First-principles data

r2SCAN+rVV10 predicts that CsBiSnSe4 in #11 has an avg. Bader charge (Cs) of 0.82 e, an avg. Bader charge (Bi) of 1.19 e, an avg. Bader charge (Sn) of 1.26 e and an avg. Bader charge (Se) of -0.82 e.
r2SCAN+rVV10 shifted to the HSE06 gap predicts that C13H14O3S in #2 has a refractive index extrapolated to infinite wavelength of 1.76, a high-frequency relative permittivity of 3.09, a refractive index at 589 nm of 1.80, a long-wavelength Δn of 0.273, a birefringence (λ = 589 nm) of 0.322 and a V-number of 23.